Calculated properties

Calculations on GaAlN2 in R3m (+3% biaxial strain in the (11-20) plane) with DFT (LDA) yield a computed energy gap of 2.30 eV.
With MS2, we obtain for Pt2LaGeSi in Pmm2, #25 (remark: doubtful: it includes the strain energy of another functional's geometry) an E_f of -1.03 eV atom⁻¹.
With PET-OMat-S (machine-learned potential), we obtain for Ni6PtMn in Fm-3m, #225 an E_f of -0.10 eV atom⁻¹.
With DFT-PBE, we obtain for FeMo2Ge2 in Pnnm, #58 a total magnetic moment per atom of 0.00 μB per atom.
With DFT-PBEsol, we obtain for BaFe2TiO6 in R3 (+1% uniaxial strain along [0001]) a hole effective mass (harmonic mean over directions) of 1.625 m_e, a max. atomic spin moment ms of 3.621 μ_B, a strain energy of 0.551 meV/atom and a uniaxial stress (tension positive) of 1.752 GPa.
With optB88-vdW, we obtain for SnHgSeTe in R3m a density of states N(E) averaged over approximately EF ± 0.2 eV of 0.437 states/eV per atom and a ⟨vF⟩ of 6.751 10⁵ m/s.
With DFT-PBEsol, we obtain for Ru2CaSrO6 in P4/mmm, #123 (remark: doubtful) a density of states N(E) averaged over approximately EF ± 0.2 eV of 0.511 states/eV per atom and an electron spin polarization in an energy window around EF of 1.36 %.
Calculations on MoTiCN in P3m1, #156 with DFT-r2SCAN yield a density of states N(E) averaged over approximately EF ± 0.2 eV of 0.342 states/eV per atom.
Calculations on TaHfN2 in P-3m1, #164 with PET-OMat-S (machine-learned potential) (remark: without LO-TO splitting) yield a highest optical phonon frequency at Γ of 463 cm⁻¹.
Calculations on Heusler Co2MnGa in Fm-3m (+1.5% uniaxial strain along [110]) with SevenNet-l3i5 (machine-learned potential) yield a strain energy of 1.063 meV/atom and a uniaxial stress (tension positive) of 2.045 GPa.
Calculations on FeZnTe2 in P-4m2 (+3.6% biaxial strain in the (001) plane) with rev-vdW-DF2 yield a volume per atom of 25.8 Å³ per atom.
Calculations on NbP4 in P4/mmm with PW91 yield an E_f of -0.29 eV atom⁻¹.